crystal, space group, functional, remark, result
NbHf2TiO8, C222, r2SCAN, -, largest local spin magnetic moment μ_spin 0.664 Bohr magnetons
ZnAl5Ag9, R3, HSE06, -, average volume per atom 18.3 A^3/atom
GaCu4Zr, F-43m, HSE06, -, calculated band-gap energy 0.00 eV
LiNi3, Pmm2, LDA, without LO-TO splitting, highest optical phonon frequency at Γ 500 cm-1